First-principles data

RuYZn (#187) was studied in PET-OMAD-S (machine-learned potential), where its elastic constant C44 equals 39.43 GPa, its Poisson's ratio (Hill average) equals 0.349, its longitudinal speed of sound in a polycrystal equals 4.461 km/s, its transverse speed of sound in a polycrystal equals 2.147 km/s and its elastic Debye temperature equals 270.9 K.

Within DFT-LDA, Al3GaN2P2 (#156) is found to have an elastic constant C44 of 48.20 GPa, a Poisson's ratio (Hill average) of 0.290, a Vickers hardness (empirical estimate) of 8.671 GPa, a longitudinal speed of sound in a polycrystal of 7.623 km/s, a transverse speed of sound in a polycrystal of 4.143 km/s and an elastic Debye temperature of 558.9 K.

Within MACE-MPA-0 (machine-learned potential), Cu3Mg2Nb (#123) is found to have an elastic constant C44 of 71.07 GPa, a Poisson's ratio (Hill average) of 0.323, a longitudinal speed of sound in a polycrystal of 4.586 km/s, a transverse speed of sound in a polycrystal of 2.345 km/s and an elastic Debye temperature of 315.1 K.

NaPZn (#187) was studied in MACE-MPA-0+D3(BJ) (machine-learned potential), where its elastic constant C44 equals 16.87 GPa and its Poisson's ratio (Hill average) equals 0.280.

Within DFT (PBEsol), tetragonal S2Si (#122) is found to have an elastic constant C44 of 32.63 GPa, a Poisson's ratio (Hill average) of 0.211, a longitudinal speed of sound in a polycrystal of 4.739 km/s, a transverse speed of sound in a polycrystal of 2.870 km/s and an elastic Debye temperature of 338.8 K.

Within PET-OMAD-S (machine-learned potential), Cu3Hf2Sc (#123) is found to have an elastic constant C44 of 51.87 GPa and a Poisson's ratio (Hill average) of 0.357.

Within PET-OMat-S (machine-learned potential), HfMnPd2 (#139) is found to have an elastic constant C44 of 76.39 GPa, a Poisson's ratio (Hill average) of 0.292, a longitudinal speed of sound in a polycrystal of 3.890 km/s, a transverse speed of sound in a polycrystal of 2.106 km/s and an elastic Debye temperature of 277.1 K.

ordered Cd0.2Mg0.8O (#119) was studied in MACE-MPA-0 (machine-learned potential), where its elastic constant C44 equals 58.78 GPa, its Poisson's ratio (Hill average) equals 0.331, its longitudinal speed of sound in a polycrystal equals 6.511 km/s, its transverse speed of sound in a polycrystal equals 3.276 km/s and its elastic Debye temperature equals 464.7 K.

Within DFT (PBEsol), K2FeGeTe4 (I-42m) is found to have an elastic constant C44 of 7.11 GPa, a largest spin moment on one atom of 3.237 μB, a Poisson's ratio (Hill average) of 0.287, a longitudinal speed of sound in a polycrystal of 2.648 km/s, a transverse speed of sound in a polycrystal of 1.447 km/s and an elastic Debye temperature of 152.9 K.

Within SevenNet-l3i5+D3(BJ) (machine-learned potential), Mg2CdHgTe4 (P3m1) is found to have an elastic constant C44 of 9.21 GPa, a Poisson's ratio (Hill average) of 0.379, a longitudinal speed of sound in a polycrystal of 3.084 km/s, a transverse speed of sound in a polycrystal of 1.363 km/s and an elastic Debye temperature of 141.2 K.

Within DFT (PBEsol), ZnInAsS (R3m) is found to have an elastic constant C44 of 23.90 GPa, a Poisson's ratio (Hill average) of 0.308, a longitudinal speed of sound in a polycrystal of 4.405 km/s, a transverse speed of sound in a polycrystal of 2.318 km/s and an elastic Debye temperature of 267.9 K.

Within SevenNet-l3i5 (machine-learned potential), AgPdSi2Sr (#119) is found to have an elastic constant C44 of 39.45 GPa, a Poisson's ratio (Hill average) of 0.330, a longitudinal speed of sound in a polycrystal of 4.529 km/s, a transverse speed of sound in a polycrystal of 2.281 km/s and an elastic Debye temperature of 282.8 K.

FScSe (#129) was studied in PET-MAD-S 1.6 (machine-learned potential), where its elastic constant C44 equals 40.87 GPa, its Poisson's ratio (Hill average) equals 0.312, its longitudinal speed of sound in a polycrystal equals 5.617 km/s, its transverse speed of sound in a polycrystal equals 2.933 km/s and its elastic Debye temperature equals 394.4 K.

SrZrCu2 (P4/mmm) was studied in PET-OMat-S (machine-learned potential), where its elastic constant C44 equals 19.64 GPa, its Poisson's ratio (Hill average) equals 0.302, its longitudinal speed of sound in a polycrystal equals 3.909 km/s, its transverse speed of sound in a polycrystal equals 2.083 km/s and its elastic Debye temperature equals 249.5 K.

CdPb4S3Se2 (#107) was studied in DFT (PBEsol), where its elastic constant C44 equals 12.02 GPa, its Poisson's ratio (Hill average) equals 0.302, its longitudinal speed of sound in a polycrystal equals 3.422 km/s, its transverse speed of sound in a polycrystal equals 1.823 km/s and its elastic Debye temperature equals 205.6 K.

CuHfPSi (#129) was studied in PET-OMAD-S (machine-learned potential), where its elastic constant C44 equals 84.92 GPa, its Poisson's ratio (Hill average) equals 0.255, its longitudinal speed of sound in a polycrystal equals 5.494 km/s, its transverse speed of sound in a polycrystal equals 3.150 km/s and its elastic Debye temperature equals 426.4 K.

La5AgS8 (F-43m) was studied in DFT (PBEsol), where its elastic constant C44 equals 14.94 GPa, its Poisson's ratio (Hill average) equals 0.395, its longitudinal speed of sound in a polycrystal equals 3.997 km/s, its transverse speed of sound in a polycrystal equals 1.663 km/s and its elastic Debye temperature equals 182.2 K.

Within DFT (PBEsol), Si5Sn (#156) is found to have an elastic constant C44 of 43.73 GPa, a Poisson's ratio (Hill average) of 0.264, a Vickers hardness (empirical estimate) of 6.691 GPa, a longitudinal speed of sound in a polycrystal of 6.530 km/s, a transverse speed of sound in a polycrystal of 3.699 km/s and an elastic Debye temperature of 436.1 K.

B2 CoGa (at 3 gigapascals) was studied in DFT (r2SCAN), where its elastic constant C44 equals 132.8 GPa, its Poisson's ratio (Hill average) equals 0.321, its longitudinal speed of sound in a polycrystal equals 5.939 km/s, its transverse speed of sound in a polycrystal equals 3.051 km/s and its elastic Debye temperature equals 452.9 K.

GaNiRuZn (#216) was studied in HISS, where its elastic constant C44 equals 119.3 GPa, its Poisson's ratio (Hill average) equals 0.290, its longitudinal speed of sound in a polycrystal equals 5.849 km/s, its transverse speed of sound in a polycrystal equals 3.180 km/s and its elastic Debye temperature equals 455.6 K.

Within SevenNet-0 (machine-learned potential), CsF3Ge (#161) is found to have an elastic constant C44 of 6.76 GPa, a Poisson's ratio (Hill average) of 0.289, a longitudinal speed of sound in a polycrystal of 2.326 km/s, a transverse speed of sound in a polycrystal of 1.267 km/s and an elastic Debye temperature of 147.8 K.

AgGeSb (#186) was studied in MACE-MPA-0 (machine-learned potential), where its elastic constant C44 equals 12.00 GPa, its Poisson's ratio (Hill average) equals 0.414, its longitudinal speed of sound in a polycrystal equals 2.815 km/s, its transverse speed of sound in a polycrystal equals 1.080 km/s and its elastic Debye temperature equals 125.7 K.

AlNb2Sc (#123) was studied in PET-OMat-S (machine-learned potential), where its elastic constant C44 equals 62.86 GPa and its Poisson's ratio (Hill average) equals 0.387.

CuHf2Nb2 (#139) was studied in PET-OMat-S (machine-learned potential), where its elastic constant C44 equals 34.89 GPa, its Poisson's ratio (Hill average) equals 0.368, its longitudinal speed of sound in a polycrystal equals 4.041 km/s, its transverse speed of sound in a polycrystal equals 1.846 km/s and its elastic Debye temperature equals 234.4 K.

Within MACE-MPA-0 (machine-learned potential), HfLiSc2 (#123) is found to have an elastic constant C44 of 33.36 GPa, a Poisson's ratio (Hill average) of 0.215, a longitudinal speed of sound in a polycrystal of 3.899 km/s, a transverse speed of sound in a polycrystal of 2.350 km/s and an elastic Debye temperature of 273.6 K.

AlScZr (#129) was studied in SevenNet-l3i5 (machine-learned potential), where its elastic constant C44 equals 30.11 GPa, its Poisson's ratio (Hill average) equals 0.383, its longitudinal speed of sound in a polycrystal equals 4.851 km/s, its transverse speed of sound in a polycrystal equals 2.111 km/s and its elastic Debye temperature equals 256.5 K.

Within PET-OMAD-S (machine-learned potential), Cu2Mg3Rh (#123) is found to have an elastic constant C44 of 63.66 GPa, a Poisson's ratio (Hill average) of 0.289, a longitudinal speed of sound in a polycrystal of 4.950 km/s, a transverse speed of sound in a polycrystal of 2.698 km/s and an elastic Debye temperature of 363.9 K.

CSi2SrW2 (#123) was studied in MACE-MPA-0 (machine-learned potential), where its elastic constant C44 equals 69.22 GPa, its Poisson's ratio (Hill average) equals 0.281, its longitudinal speed of sound in a polycrystal equals 5.363 km/s, its transverse speed of sound in a polycrystal equals 2.960 km/s and its elastic Debye temperature equals 383.6 K.

Within SG4, LaSbO4 (I41/a) is found to have an elastic constant C44 of 28.97 GPa.

Within hybrid DFT (HSE06), AgHfPdZn (#216) is found to have an elastic constant C44 of 43.55 GPa and a Poisson's ratio (Hill average) of 0.411.

ordered In0.5Ga0.5Bi (#156) was studied in PET-OMAD-S (machine-learned potential), where its elastic constant C44 equals 12.77 GPa, its Poisson's ratio (Hill average) equals 0.323, its longitudinal speed of sound in a polycrystal equals 2.780 km/s, its transverse speed of sound in a polycrystal equals 1.421 km/s and its elastic Debye temperature equals 145.2 K.

Within hybrid DFT (HSE06), LiPdRhZn (#216) is found to have an elastic constant C44 of 71.34 GPa, a Poisson's ratio (Hill average) of 0.324, a longitudinal speed of sound in a polycrystal of 4.723 km/s, a transverse speed of sound in a polycrystal of 2.409 km/s and an elastic Debye temperature of 339.9 K.